ordered TiS$_{1.5}$Se$_{0.5}$ (No. 156) was studied in LDA (VWN) (remark: doubtful), where its mean density of states in a window of roughly ±0.2 eV centred on E$_{F}$ equals 0.235 states/eV per atom. ordered Sn$_{0.5}$Ge$_{0.5}$O$_{2}$ (No. 30) (biaxially strained by +3% in the (001) plane) was studied in r2SCAN, where its lattice parameter a equals 5.157 Å, its cell parameter along the b axis equals 4.694 Å, its unit cell dimension c equals 5.404 Å, its crystal density equals 6.482 g/cc, its mean nearest-neighbour (NN) spacing equals 1.928 Å and its smallest first-neighbour distance of oxygen equals 1.897 Å. ZrHf3Si2Ge2 (Pmm2) (at 12 GPa) was studied in r2SCAN, where its mean density of states in a window of roughly ±0.2 eV centred on E$_{F}$ equals 0.372 states/eV per atom. Within LAK, Ru$_{2}$Sc$_{2}$GeSi (No. 31) is found to have a mean density of states in a window of roughly ±0.4 eV centred on E$_{F}$ of 0.645 states/eV per atom.